Calculations on an H atom (of a hydroxyl; nearest O at 0.979 and 1.90 Å; its O has Ga at 1.82 Å (which has 4 O), Ga at 1.97 Å (6 O)) at interstitial H (charge +1; as a hydroxyl; nearest metals Ga at 2.3 Å, Ga at 2.4 Å, Ga at 2.5 Å, Ga at 2.5 Å and Ga at 3.1 Å) in amorphous Ga-Zn oxide (Ga:Zn = 5:1) with r2SCAN (remark: such values missed their lab check, which had only other elements; a learned potential made the glass) yield a ²H quadrupole coupling C_Q (eQV_zz/h) of 0.241 MHz and an asymmetry ηQ of the quadrupole coupling tensor of 0.11.
Calculations on H2O2 at the H-terminated 4H-SiC(0001) surface, one H atom per topmost Si (coverage 1.02 per nm², reacted: split into OH (with H from the surface, on Si) and OH2 (unbound), 1 O-O and 1 O-H bonds opened and 1 O-H bond formed) with r2SCAN+rVV10 (remark: not checked against measurements; other products may be lower) yield a reactive adsorption energy E_ads vs. gas-phase adsorbate (more negative = stronger binding) of -4.99 eV.
Calculations on Si-Cl bond breaking in SiCl2(OH)-Cl (etch species: OH⁻, solvent: water) (extra explicit waters: 3, etchant: 1 M, mechanism: associative) with PBE0-D3(BJ)/SMD//B3LYP-D4 (remark: this method missed its lab check) yield an activation free energy at 25 °C (largest rise from the reactants or any earlier minimum) of 72.4 kJ mol⁻¹ and a log10 of the pseudo-first-order Eyring rate constant per bond in s⁻¹ at 25 °C and 1 mol/L etchant of 0.1.
Calculations on MoOCl4(ads) on Si-terminated t-MoSi2(112) (H precoverage = 7.3 nm⁻²) (in-plane cell area 1.24 nm²) with rev-vdW-DF2 (remark: the layer rearranges into a higher form than its reference, and a lower one may exist) yield a d_min(Mo–Si), adsorbate Mo to surface Si of 2.54 Å, a minimum Mo(ads)-Mo(surf) bond distance of 3.40 Å, a d_min(Cl–Si), adsorbate Cl to surface Si of 2.17 Å, a d_min(O–Si), adsorbate O to surface Si of 1.76 Å, a longest Mo–Cl bond in the adsorbed species of 2.75 Å and a d(Mo–O) in the adsorbate of 1.82 Å.
Calculations on the gas-phase reaction e + BCl(OH) → B(OH) + Cl⁺ + 2e with B2GP-PLYP-D3(BJ)//ωB97X-D3(BJ) (remark: not checked against measurements) yield a thermochemical threshold Eth(0 K) of 16.04 eV.
Experiment gives Cu (Fm-3m) a = 3.615 Å (fcc). Calculations on Cu (space group Fm-3m) with RPBE yield an a-axis lattice constant of 3.673 Å.
Calculations on the etch step (*O)3Si(CH3) + H2O(g) → (*O)2Si(CH3)(OH) + *OH (H2O breaking the Si-O back bond) on α-cristobalite SiO2(101) with 4.9 Si-CH3 per nm² (1.63 nm² cell) with r2SCAN+rVV10 yield a Si-O distance at the transition state (a bond that the reaction forms) of 1.85 Å, a O-H distance at the transition state (a bond that the reaction forms) of 1.04 Å, an oxygen–hydrogen separation in the transition state for the bond that breaks of 1.47 Å, a silicon–oxygen separation in the transition state for the bond that breaks of 1.85 Å and a lower bound on the magnitude of the TS imaginary frequency of 218 1/cm.
Calculations on the reaction N-H* + InMe3 → N-InMe2* + CH4 (first ligand exchange) on TiN(111), with a full layer of NH in the places of the next N (A = 0.93 nm² per surface cell) with RPBE//r2SCAN+rVV10 (remark: r2SCAN+rVV10 missed its lab check on barriers) yield an energy barrier measured from the adsorbed state of 1.02 eV, an energy of the transition state above the separated reactants of 1.55 eV, a reverse reaction barrier relative to the adsorbed product state of 1.84 eV and an overall kinetic barrier for reaction and desorption (largest cumulative climb between any state and a later one) of 1.55 eV.
Calculations on aluminum (space group Fm-3m, #225) (tensile axis ∥ [110], all other σij = 0) with r2SCAN (remark: not checked against measurements) yield an ε_eng at peak tensile stress of 12.5 %.
Calculations on Mo incorporated on the Nb sublattice (Mo_Nb) in ferroelectric lithium niobate (space group R3c, #161) with HSE06 yield a r_min(Mo–O), charge state q = -2 of 2.05 Å and a displacement of Mo from the lattice site in charge state -2 of 0.16 Å.
With r2SCAN, we obtain for an O atom (bonded to 3 In and 1 Ga; to 3 In without the defect; 3.15 Å from the defect) at interstitial H (charge -1; as a hydroxyl; nearest metals Ga at 2.4 Å, In at 2.6 Å, In at 2.7 Å, In at 3.2 Å and In at 3.2 Å) in a-In–Ga–Zn–O with cation ratio In:Ga:Zn = 2:2:1 (remark: not checked against measurements; a learned potential made the glass; metals trap two of the electrons, and in HSE06 such forms are almost never as stable as charge +1; includes a lasting rearrangement of the glass; without the cell's charged background, about 0.2 eV higher per unit of positive charge; with the core hole its sign may differ) an O 1s binding energy shift in the initial-state approximation, relative to the O mean in the pristine film of -0.07 eV and a ΔEB(O 1s, initial state) with respect to the same site in the defect-free cell of 0.30 eV.
Calculations on interstitial chlorine just below the silicon-terminated (111) surface of NiSi2 (2.0 Cl atoms/nm², lowest-energy site 2.58–5.16 Å below the surface) with r2SCAN+rVV10 on rescaled rev-vdW-DF2 geometries (remark: the same calculation in rev-vdW-DF2 missed its lab check on pure metals; a whole plane shifted sideways, so it may depend on the slab's size) yield a Cl absorption energy relative to gas-phase HCl − ½ H2 (negative = exothermic) of 6.15 eV and a relative energy vs. surface Cl of 7.56 eV.
With PBE0-D3(BJ)//ωB97X-D3(BJ), we obtain for the unimolecular gas-phase decomposition of Zr(NH2)4 to Zr(NH2)3 + NH2 (remark: not checked against measurements) an energy required to break the bond at T = 0 K of 4.10 eV.
Calculations on the reaction Ru(tmm)(CO)3 → Ru(tmm)(CO)2* + CO (Ru(tmm)(CO)3 = tricarbonyl(trimethylenemethane)ruthenium) at a full inhibitor layer of benzenethiol (bound by PhSH + NH2* → C6H5S* + NH3; 3.4 per nm²) on amorphous Si3N4 with 4.3 NH2 and 4.3 NH per nm² (1.16 nm² cell, gas at 10 Pa) with transition-state theory on r2SCAN+rVV10 (remark: not checked against measurements; a higher saddle may lie on the way; from a constrained structure, not a true saddle; its edge-sharing tetrahedra may be unusually reactive; one patch of a glass that a learned potential made; the slab has a lower form; with estimated vibrations) yield an Ea(from adsorbed state, 250 °C) in the Arrhenius rate law of 3.07 eV, a log10 of the prefactor of the reaction from the adsorbed state in s⁻¹ at 250 °C of 13.5, a log10 k_fwd (k_fwd in s⁻¹, adsorbed reactant) at 250 °C of -16.1, a decadic logarithm of the reverse reaction rate constant, k in s⁻¹, at 250 °C of 11.3 and a base-10 logarithm of the reactive sticking coefficient, 250 °C of -29.9.
Calculations on the initial uptake of tetrakis(dimethylamido)molybdenum with no inhibitor on dimerized Si(100) (2×1) with one Si-H bond on every dimer atom vs. a-SiO2 with [OH] = 4.1 nm⁻² (precursor partial pressure 10 Pa) with transition-state theory on optB88-vdW//r2SCAN+rVV10 (no better than guessing on published processes) (remark: r2SCAN+rVV10 missed its lab check on sticking probabilities; first steps on ideal surfaces, not a film's selectivity; one patch of a glass that a learned potential made; the slab has a lower form; this approach missed its lab check on selectivity; uptake on H-terminated Si may be too high; uptake on SiO2 may be too high) yield a log10 uptake rate ratio (H-terminated Si/SiO2) at 150 °C of -4.2, a log10 uptake rate ratio (H-terminated Si/SiO2) at 250 °C of -4.4 and a log10 uptake rate ratio (H-terminated Si/SiO2) at 350 °C of -4.5.
Calculations on the F–H complex (F_i–H_i) in monoclinic hafnia (space group P2_1/c, #14) (charge +1, C1 symmetry, local vibrational mode: the 3rd highest of 3, a bend or wag of H across its bond to O) with RPBE at r2SCAN's lattice (remark: may lie within the host's longitudinal optical band) yield a harmonic vibrational frequency of 808 1/cm.
With r2SCAN+rVV10//rev-vdW-DF2, we obtain for the reaction RhCl(CO)2* + H* → Rh(CO)2* + HCl* on Rh(111) (remark: the same calculation in rev-vdW-DF2 missed its lab check; no saddle, and the path may rise further; the slab's lower magnetic state isn't used) an E_max(proposed path) − ΣE(separately adsorbed reactants) of 1.99 eV.
Calculations on a Ta atom (bonded to 4 N at 2.14 to 2.27 Å; 0.3 Å outside the electrode's outer plane) in a stack of amorphous HfO2 layer between (001)-oriented TaN electrodes with r2SCAN ΔSCF (remark: atoms' shifts narrowly missed their lab check; one small model of the interface) yield a Ta 4f binding-energy shift from gaseous TaF5 (Fermi-level reference for the solid, vacuum-level reference for the gas) of -12.25 eV and a Ta 4f chemical shift from the mean binding energy in the electrode interior of -0.49 eV.
Calculations on a C atom (in C14H16Ru; bonded to 3 H and C; one of 2 alike) of reacted Ru(EtCp)2 (split into C14H16Ru (on Ru) and 2 × H (on Ru)) on Ru(0001) (clean surface) (surface concentration Γ = 0.99 nm⁻²) with r2SCAN on r2SCAN+rVV10 geometries (remark: other products may be lower) yield a C Bader charge (ground state) of -0.02 e and a peak-to-peak variation of the initial-state carbon 1s shift among like atoms of 0.30 eV.
With optB88-vdW//rev-vdW-DF2, we obtain for CCHCO(ads) → CCHC(ads) + O(ads) on the Ir(211) surface (remark: the same calculation in rev-vdW-DF2 missed its lab check) an Ea from the adsorbed reactant of 1.70 eV.
Calculations on wurtzite MgO with 8 Be for Mg in 16 formula units (single SQS, relaxed to zero stress) with r2SCAN+rVV10 (remark: not checked against measurements; the rock-salt cell is probably only metastable; the wurtzite cell's phonons weren't tested) yield an energy relative to the rock-salt phase of -152.5 meV per formula unit.
Calculations on the gas-phase reaction MoOI3 → MoI3 + O with r2SCAN-D4//PBE0-D3(BJ) (remark: not checked against measurements) yield a heat of reaction, ΔH, at 298 K of 621.7 kJ mol⁻¹.
Calculations on the elementary step CH3CH* → CH3* + CH* on NiAl(110) with mixed Al/Ni termination with rev-vdW-DF2 (remark: not checked against measurements) yield an energy change of the surface reaction, each species adsorbed on its own of 0.06 eV.
Calculations on an As interstitial (As_i) in alpha-aluminum oxide (space group R-3c, #167) (in the lowest-energy configuration along its migration path) with PBEsol (remark: not checked against measurements) yield a lowest diagonal component of the elastic dipole tensor in its principal axes, for charge state -1 and a Fermi level at the valence band edge (positive if it swells the crystal) of 19.7 eV, a second-largest principal value of the elastic dipole tensor Pij at q = -1 with the Fermi level at the valence band edge (positive sign for expansion) of 47.6 eV and a largest eigenvalue of the defect force-dipole tensor at charge -1, with the Fermi level at the valence band edge (positive when the defect expands the lattice) of 55.7 eV.